{"formula": "gaseous IrH(PF3)4⁺", "case": "doublet, cation of: hydridotetrakis(trifluorophosphine)iridium", "xc": "ωB97X-D3(BJ)", "maximum P-Ir-P angle [°]": 156}
{"formula": "reaction Mo(N(CH3)2)2* + H* → Mo(N(CH3)2)* + HN(CH3)2* on Mo(111)", "xc": "RPBE//rev-vdW-DF2", "remark": "a lower minimum lies just before the saddle", "activation barrier with respect to the separately adsorbed reactants [eV]": 1.40}
{"formula": "amorphous SiO2 with 4.1 OH per nm²", "case": "C atom (in a molecule with no bond to the surface; bonded to N and 2 C; C-N 1.36 Å, C-C 1.39 to 1.41 Å) of intact adsorbed benzotriazole, coverage 0.69 per nm²", "xc": "r²SCAN ΔSCF on r²SCAN+rVV10 geometries", "remark": "not checked against measurements; one small patch, and a learned potential made the glass; the surface is metastable, as it has a lower form", "core-level C 1s binding-energy shift (relative to C bonded to N and 2 C in gaseous benzotriazole, 1.36, 1.39 and 1.41 Å from its heavy neighbours) [eV]": -0.24, "initial-state part of the C 1s shift (relative to C bonded to N and 2 C in gaseous benzotriazole, 1.36, 1.39 and 1.41 Å from its heavy neighbours) [eV]": 0.52, "final-state (screening) part of the C 1s shift (relative to C bonded to N and 2 C in gaseous benzotriazole, 1.36, 1.39 and 1.41 Å from its heavy neighbours) [eV]": -0.76}
{"formula": "a-InGaZnO4 (low density, 5.24 g/cc)", "case": "O atom (bonded to 1 In, 1 Ga and 1 Zn at 1.83 to 2.16 Å), defect-free, melt-quenched sample 6", "xc": "LAK on r²SCAN geometries", "remark": "such values missed their lab check; a learned potential made the glass", "¹⁷O C_Q [MHz]": 4.70}
{"formula": "InP (F-43m) with Ge on 6.25% of the P sites (1.2×10²¹ cm⁻³)", "case": "periodic array of neutral dopants, at the undoped r2SCAN+rVV10 lattice, no spin-orbit coupling", "xc": "LAK on r²SCAN geometries", "remark": "the same calculation in HSE06 missed its lab check", "calculated Δ(E_C − E_V) on doping for the host-like band edges [eV]": -0.173}
{"formula": "vacancy-compensated In-doped Pca2₁ Hf0.5Zr0.5O2, In on 18.8% of cation sites and vacancies on 4.69% of O sites", "case": "mechanically free, single SQS configuration Hf13Zr13In6O61, uniform polarization flip, spacer layers turn polar and polar layers turn into spacers", "xc": "r²SCAN+rVV10", "remark": "this method missed its lab check; the polar phase is strongly distorted; a more distorted form of the stress-free polar phase is lower; real films switch at far lower fields", "intrinsic coercive field for forward switching, from the steepest slope of the energy path [MV/cm]": 10.7, "E_c,int from the path's maximum slope, backward direction [MV/cm]": 8.1}
{"formula": "reaction of HF with GeF3–OSiH3 (model compound for oxidized SiGe) that cleaves the Ge–O linkage in aqueous solution", "case": "3 additional explicit water molecules, 1 M etchant, associative mechanism", "xc": "LC-ωPBE-D3(BJ)/SMD//B3LYP-D4", "remark": "this method missed its lab check; the change with temperature is unreliable", "log10 k (Eyring, per bond, k in s⁻¹, 80 °C, 1 M etchant)": 6.0}
{"formula": "clean (0001) surface of ruthenium", "case": "Mo atom (in Cl2MoO; bonded to O and 2 Cl, and to 2 Ru of the surface) of the adsorbed product of the step MoO2Cl2 → MoOCl2* + O*, adsorption density 0.99 nm⁻²", "xc": "r²SCAN ΔSCF on r²SCAN+rVV10 geometries", "remark": "its lab check passed, but had no case like this; its calibration, in a metal, may not carry over; the product may have lower forms; less sure for a transition metal in a compound", "Mo 3d5/2 BE (vs. E_F, one-point calibration to experiment) [eV]": 229.02}
{"formula": "gas-phase dissociation GeMeCl2 → GeMeCl + Cl", "xc": "B2GP-PLYP-D3(BJ)//ωB97X-D3(BJ)", "remark": "not checked against measurements", "dissociation energy at 0 K [eV]": 2.61}
{"formula": "bond scission of adsorbed CH2CO that gives CH2C* and O* on rhodium (211)", "xc": "RPBE//rev-vdW-DF2", "remark": "not checked against measurements", "reaction energy for separately adsorbed reactants and products [eV]": -0.36}
{"formula": "wurtzite GaN", "case": "N_i-N_i complex, lowest-energy structure taken separately for each charge", "xc": "DFT (r2SCAN)", "remark": "not checked against measurements", "lowest principal value of the elastic dipole tensor for q = +1, E_F = E_VBM (positive = expansive) [eV]": 9.1, "middle principal elastic dipole moment at charge +1, Fermi level at VBM (sign convention: positive expands the crystal) [eV]": 19.9, "largest principal value of the elastic dipole tensor in charge state +1 with the Fermi level at the VBM (positive for lattice expansion) [eV]": 44.4}
{"formula": "zinc-blende AlSb", "case": "B_Sb", "xc": "DD-RSH-CAM", "distance between B and its nearest neighbor Al in the -2 charge state [Å]": 2.13, "distance of the B atom from the lattice site, charge -2 [Å]": 0.03}
{"formula": "wurtzite AlN", "sg": "P63mc", "case": "As on Al's site, charge +1, spin 1/2, about Cs symmetry, nucleus: As with 4 N at 1.92 to 2.04 Å, part of the defect, 2.04 Å from the atom with the most spin", "xc": "PBEsol on HSE06 geometries", "remark": "this charge is never the stable one", "site spin magnetisation (Voronoi-cell integration) [electrons]": 0.210}
{"formula": "thermal ALD of CoSi2 on Si-terminated CoSi2(111) using Co(iPr-dad)2 followed by Si3H8", "case": "doses: 10 Pa for 2 s then 100 Pa for 10 s, with 5 s purges, iPr-dad: 1,4-diisopropyl-1,4-diazabutadiene", "xc": "a mean-field microkinetic model on r²SCAN+rVV10//rev-vdW-DF2 (worse than guessing on published processes)", "remark": "this model missed its lab check; growth from the precursor alone may be false; the model has no sink for the precursor's carbon, so any that stays limits growth; no growth of CoSi2, with solid C favoured; that may be false, as this functional puts deposition too far uphill", "net per-cycle Co growth at 100 °C [atoms/nm²]": 0.00, "net per-cycle Si growth at 100 °C [atoms/nm²]": 0.00}
{"formula": "scission of SiH2I* into SiH2* and I* on the (011) face of IrSi terminated by Si (axes b < a < c)", "xc": "RPBE//rev-vdW-DF2", "intrinsic activation energy of the surface step, from the adsorbed reactant [eV]": 0.13}
{"formula": "the fcc Cu(111) / 7 atomic planes of hcp Ti(0001) / fcc Cu(111) junction", "case": "listed from the bottom up, matched at 4:3:4 surface cells, strained by up to 0.4%, each crystal's close-packed rows turned from the last one's by 30° then 30°, the two leads twinned", "xc": "DFT (r2SCAN)", "remark": "an idealized interface", "out-of-plane separation Δz between adjacent Ti and upper Cu layers [Å]": 2.27, "shortest titanium–copper distance between the titanium and the copper on top of it [Å]": 2.49}